Calculated properties

Task: estimate the r2SCAN meta-GGA result for a Zn atom (bonded to 4 O at 1.89 to 2.10 Å) in low-density amorphous structure of InGaZnO4 at 5.24 grams per cubic centimetre (sample 3, generated by quenching, no defect introduced) (remark: such values missed their lab check; a learned potential made the glass).
Answer: quadrupole coupling C_Q of ⁶⁷Zn 24.1 MHz and field-gradient asymmetry η 0.70